Task: estimate the LDA (VWN) result for a sheet of MoTe2.
Answer: density of states within about 0.2 eV of the Fermi level 0.240 states/eV per atom